Calculated properties

a (011̄8)-oriented Ba₃Se₂SrTe₂ surface (space group R3̄m) was studied in r2SCAN+rVV10 (remark: on (01−18), S next to Ba and Sr, H to Se), where its barrier to splitting gaseous H2S in the try's functional equals 0.04 eV, its barrier to splitting adsorbed H2S in the try's functional equals 0.62 eV, its transition-state energy for splitting H2S in the try's functional equals 0.04 eV and its energy of H2S's fragments side by side in the try's functional equals 0.01 eV.

Sc6Nb2C7 (space group Fm-3m) was studied in r2SCAN, where its bulk modulus equals 180 GPa.

Within r2SCAN+U, scaled to measurement, Be₆Mg₄O₂₅P₆ (space group P23) is found to have an energy of Mn²⁺'s emission from r2SCAN+U of 2.49 eV.

Within PET-MAD, on structures that it relaxed and DFT didn't, a (0001)-oriented NiTe₁₄Zr₇ surface (space group P3̄) (remark: on (0001), next to Ni) is found to have a barrier to splitting gaseous H2O by a learned potential, which relaxed the structures of 1.27 eV, a barrier to splitting adsorbed H2O by a learned potential, which relaxed the structures of 1.82 eV, a transition-state energy for splitting H2O by a learned potential, which relaxed the structures of 1.27 eV and an energy of H2O's fragments side by side by a learned potential, which relaxed the structures of 1.23 eV.

La₂OSn (space group P2₁/c) was studied in r2SCAN, where its magnetic moment equals 0.00 μB/atom.

Within HSE06, Tl2ZnSiS4 (space group I-4) is found to have a theoretical least direct gap of 3.05 eV.

Within r2SCAN+U, the (111) surface of AlWO4 (space group P21/c) is found to have a surface energy of 1.37 J/m2.

CsKYSc8Zr5N16 (space group P2/m) was studied in r2SCAN, where its shear modulus equals 107 GPa and its Young's modulus equals 266 GPa.

Within r2SCAN, NaCl-type MnN is found to have a formation energy of -0.59 eV/atom.

Within r2SCAN+rVV10, the (100) surface of NaSr4GaAs2Te3 (space group Cccm) is found to have a surface energy of 0.50 J/m2.

MgZnBe2Te4 (space group Pc) was studied in r2SCAN, where its magnetic moment equals 0.00 μB/atom.

Within PBEsol, Al₁₂Ir₁₃Si₁₆ (space group Pm3̄m) is found to have a magnetic moment of 0.00 μB/atom.